Calculated properties

bare Cu(111) as against amorphous HfO2 with 6.7 × 10¹⁴ OH/cm², initial uptake of (cyclopentadienyl)trimethoxohafnium with no inhibitor, gas-phase precursor at a pressure of 10 Pa by transition-state theory on r²SCAN+rVV10 (no better than guessing on published processes) (remark: this method missed its lab check on sticking probabilities; first steps on ideal surfaces, not a film's selectivity; one patch of a glass that a learned potential made; the limits are for a further step that takes 1 s or no time; this approach missed its lab check on selectivity; uptake on HfO2 may be too high) → lower limit of log10 r_uptake(Cu(111)) − log10 r_uptake(HfO2) at 150 °C -1.7, lower limit of log10 r_uptake(Cu(111)) − log10 r_uptake(HfO2) at 250 °C -5.2, lower limit of log10 r_uptake(Cu(111)) − log10 r_uptake(HfO2) at 350 °C -6.6, upper limit of log10 of the uptake rate on Cu(111) over that on HfO2 at 150 °C -0.2, upper limit of log10 of the uptake rate on Cu(111) over that on HfO2 at 250 °C -1.4, upper limit of log10 of the uptake rate on Cu(111) over that on HfO2 at 350 °C -2.4